First-principles data

[DFT-PBE] zincblende indium(III) antimonide, (110) face, 9.4 Å film: avg. NN distance rNN = 2.858 Å, distance between the top and bottom atomic planes of the slab = 7.661 Å, minimum nearest-neighbour distance = 2.846 Å
[rev-vdW-DF2] AlCrO₂Cl₂ [Pmm2], 2D sheet, 2 layers: avg. NN distance rNN = 2.063 Å, z_max − z_min of the atomic positions = 12.85 Å, mean interlayer d-spacing = 7.798 Å
[DFT-PBEsol] TaTiGe₂Si₂ [C2], (100) face, 4.3 Å film: avg. NN distance rNN = 2.546 Å, distance between the top and bottom atomic planes of the slab = 2.566 Å, minimum nearest-neighbour distance = 2.464 Å
[DFT-PBE] Al₂CuAg₂, thin (001)-oriented layer, about 9 Å thick ({110} on the underlying tetragonal axes), with Ni for the outermost Ag: avg. NN distance rNN = 2.422 Å, z_max − z_min of the atomic positions = 6.766 Å, nearest-neighbour separation between a substitutional atom and the host film = 2.295 Å
[DFT-PBE] rhombohedral antimony [R3̄m], (112̄0) face, 10.9 Å film: avg. NN distance rNN = 2.854 Å, distance between the top and bottom atomic planes of the slab = 8.439 Å, minimum nearest-neighbour distance = 2.760 Å
[DFT-PBEsol] In2Ga2P3Bi [Cm], (010) surface, 8.2 Å film: avg. NN distance rNN = 2.444 Å, distance between the top and bottom atomic planes of the slab = 7.463 Å, minimum nearest-neighbour distance = 2.333 Å
[DFT-PBEsol] NbTe4 [P4/mcc], (110) surface, 13.8 Å film: avg. NN distance rNN = 2.826 Å, distance between the top and bottom atomic planes of the slab = 13.24 Å, minimum nearest-neighbour distance = 2.732 Å
[DFT-PBEsol] NbVO5 [Cm], (010) surface, 3.7 Å film: avg. NN distance rNN = 1.742 Å, distance between the top and bottom atomic planes of the slab = 2.745 Å, minimum nearest-neighbour distance = 1.610 Å
[DFT-PBEsol] Si₂CGe [Cm], (010) face, 6.8 Å film: avg. NN distance rNN = 1.978 Å, distance between the top and bottom atomic planes of the slab = 6.349 Å, minimum nearest-neighbour distance = 1.798 Å
[DFT (r2SCAN)] SnWTe₄ [Imma], (110) face, 8.4 Å film: avg. NN distance rNN = 2.702 Å, distance between the top and bottom atomic planes of the slab = 6.102 Å, minimum nearest-neighbour distance = 2.582 Å
[r2SCAN+D3(BJ)] Hf₃S₂Se₂Te₂ [C2/m], 2D sheet, 1 layer: avg. NN distance rNN = 2.630 Å, z_max − z_min of the atomic positions = 3.773 Å, a-axis lattice constant = 3.772 Å, b-axis lattice constant = 19.57 Å
[DFT (r2SCAN)] hexagonal close-packed lutetium, (112̄0) face, 6.9 Å film: avg. NN distance rNN = 3.316 Å, distance between the top and bottom atomic planes of the slab = 5.166 Å, minimum nearest-neighbour distance = 3.278 Å
[PBE+D3(BJ)] ScSbSe₂Te [R3m], 2D sheet, 1 layer: avg. NN distance rNN = 2.800 Å, z_max − z_min of the atomic positions = 6.680 Å, a-axis lattice constant = 4.005 Å
[DFT-PBE] VCoNiSi6 [I4mm], (100) surface, 5.4 Å film (remark: doubtful: the cell's symmetry or starting geometry may have kept it from a lower structure): avg. NN distance rNN = 2.342 Å, distance between the top and bottom atomic planes of the slab = 3.754 Å, minimum nearest-neighbour distance = 2.266 Å
[r2SCAN+D3(BJ)] ordered Ga₀.₅Al₀.₅Te [P3m1], 2D sheet, 1 layer: avg. NN distance rNN = 2.572 Å, z_max − z_min of the atomic positions = 5.000 Å, a-axis lattice constant = 4.072 Å
[DFT-PBEsol] rock-salt HfN [Fm-3m], (001) surface, 11.3 Å film: avg. NN distance rNN = 2.208 Å, distance between the top and bottom atomic planes of the slab = 9.159 Å, minimum nearest-neighbour distance = 2.144 Å
[DFT (LDA)] ordered AlIn₀.₅Ga₀.₅O₃ [P3̄m1], (101̄0) face, 10.9 Å film: avg. NN distance rNN = 1.878 Å, distance between the top and bottom atomic planes of the slab = 10.44 Å, minimum nearest-neighbour distance = 1.722 Å
[DFT (LDA)] PdSe₂ (palladium diselenide) [Pa3̄], (100) face, 6.2 Å film: avg. NN distance rNN = 2.452 Å, distance between the top and bottom atomic planes of the slab = 4.587 Å, minimum nearest-neighbour distance = 2.432 Å
[DFT-PBEsol] ordered PbSe₀.₅Te₀.₅ [R3̄m], (112̄0) face, 6.7 Å film: avg. NN distance rNN = 3.021 Å, distance between the top and bottom atomic planes of the slab = 4.530 Å, minimum nearest-neighbour distance = 2.961 Å
[DFT (LDA)] ε-InAu₃, (100) face, 7.0 Å film: avg. NN distance rNN = 2.895 Å, distance between the top and bottom atomic planes of the slab = 4.982 Å, minimum nearest-neighbour distance = 2.869 Å
[DFT-PBEsol] Ti₄C₃N [R3̄m], (112̄0) face, 6.0 Å film: avg. NN distance rNN = 1.996 Å, distance between the top and bottom atomic planes of the slab = 4.502 Å, minimum nearest-neighbour distance = 1.968 Å
[rev-vdW-DF2] TiPbTe₃ [R3m], 2D sheet, 2 layers: avg. NN distance rNN = 2.876 Å, z_max − z_min of the atomic positions = 18.96 Å, mean interlayer d-spacing = 10.98 Å
[DFT-PBE] VO₂ (vanadium dioxide) [Pnma], (010) face, 7.7 Å film: avg. NN distance rNN = 1.766 Å, distance between the top and bottom atomic planes of the slab = 6.020 Å, minimum nearest-neighbour distance = 1.728 Å
[DFT (r2SCAN)] Al₂GaAs₂P [P3m1], (112̄0) face, 4.0 Å film: avg. NN distance rNN = 2.340 Å, distance between the top and bottom atomic planes of the slab = 2.513 Å, minimum nearest-neighbour distance = 2.283 Å
[DFT-PBEsol] Zr2CO [P4/mmm], (110) surface, 6.9 Å film: avg. NN distance rNN = 2.240 Å, distance between the top and bottom atomic planes of the slab = 4.913 Å, minimum nearest-neighbour distance = 2.158 Å
[DFT-PBE] GeSiN₂O [P2₁], (001) face, 9.7 Å film: avg. NN distance rNN = 1.709 Å, distance between the top and bottom atomic planes of the slab = 8.004 Å, minimum nearest-neighbour distance = 1.668 Å
[DFT (r2SCAN)] LuOF [R-3m], (0001) surface, 12.4 Å film: avg. NN distance rNN = 2.261 Å, distance between the top and bottom atomic planes of the slab = 10.72 Å, minimum nearest-neighbour distance = 2.222 Å
[DFT-PBEsol] NiSi (nickel monosilicide) [Pmmn], (010) face, 11.4 Å film: avg. NN distance rNN = 2.310 Å, distance between the top and bottom atomic planes of the slab = 9.789 Å, minimum nearest-neighbour distance = 2.258 Å
[DFT-PBEsol] zincblende gallium(III) phosphide [F4̄3m], (110) face, 9.6 Å film: avg. NN distance rNN = 2.338 Å, distance between the top and bottom atomic planes of the slab = 8.103 Å, minimum nearest-neighbour distance = 2.319 Å
[DFT (r2SCAN)] rocksalt yttrium monosulfide [Fm3̄m], (001) face, 5.5 Å film: avg. NN distance rNN = 2.759 Å, distance between the top and bottom atomic planes of the slab = 3.219 Å, minimum nearest-neighbour distance = 2.759 Å
[DFT (r2SCAN)] W₃V [Cmmm], (010) face, 11.1 Å film: avg. NN distance rNN = 2.654 Å, distance between the top and bottom atomic planes of the slab = 8.824 Å, minimum nearest-neighbour distance = 2.639 Å
[DFT-PBE] HgCo₂Ti [Fm3̄m], (110) face, 6.4 Å film: avg. NN distance rNN = 2.469 Å, distance between the top and bottom atomic planes of the slab = 5.296 Å, minimum nearest-neighbour distance = 2.376 Å